Compound; System; Method; Remark; Activation energy (Ea) relative to the adsorbed reactant state [eV]
reaction Mo((CH3)3CN)2Cl2* → Mo((CH3)3CN)2Cl* + Cl* on Mo(110) precovered with 6.8 Cl per nm²; 1.75 nm² cell; optB88-vdW//rev-vdW-DF2; "the same calculation in rev-vdW-DF2 missed its lab check on clean surfaces' barriers; a ligand has nearly left the adsorbed molecule; an earlier saddle may be higher"; 0.26